Calculated properties

When the gas-phase dissociation CrO2Br2 → CrO2Br + Br is calculated with ωB97M-V//ωB97X-D3(BJ) (remark: not checked against measurements; unsure, as CCSD(T) disagrees; the double hybrid and the other functionals disagree), the D_0 is 2.09 eV.